DFT results

* lone zirconium adatom on a hexagonal BN monolayer: r2SCAN+rVV10 distance to the nearest N atom (at the easiest hop's saddle) 2.45 Å, height above the clean surface's outermost atom (at the easiest hop's saddle) 2.45 Å, Bader charge (at the easiest hop's saddle) 0.35 e, magnitude of its Hirshfeld spin moment (at the easiest hop's saddle) 3.27 μB